Calculated properties

According to PBEsol on r2SCAN geometries, Cr diffusing by the vacancy mechanism in niobium carbide (NbC) (Fm-3m, #225) (replacing niobium, with a niobium-site vacancy as its partner) has a m_Cr at the TS of 0 μB.
At the RPBE on r2SCAN geometries level, Cr_i migration in AlNTi2 (P63/mmc, #194) shows a local magnetic moment on Cr in the most stable configuration of 2.09 μB.